HISS run on alpha-GaN, defect pair of a substitutional Sn impurity at the Ga site and a missing Ga atom, N↑ − N↓ equivalent to 1 μB at q = -1 and 0 μB at q = -2 (remark: such barriers missed their lab check, and real ones can be far lower) finished: Eb,n (classical, CC diagram, q = -1 before capture) = 0.30 eV, Marcus activation energy for electron capture by the defect in charge state -1 = 0.33 eV, non-radiative hole-capture barrier by Marcus theory, starting from charge state -2 = 0.92 eV